DFT results

crystal	space group	system	theory	calculated widest gap in the density of states around E_F [eV]	calculated electronic gap between occupied and empty levels [eV]
CdHgS4Zn2	P-42m	-	DSH	2.283	2.283
As2Ga5InP4	Cm	neutral As on the P site (site 3 of 4), supercell size: 36 atoms	DFT (LDA)	0.748	0.748